Simulation summary

| crystal | space group | method | result |
|---|---|---|---|
| CaAg4Ga2 | P42/mnm | the RPA on the volume (on r2SCAN's orbitals) | volume by the RPA 19.21 Å³ per atom |
| Fe5NiB2 | I4/mcm | r2SCAN meta-GGA | volume 9.9 Å³/atom |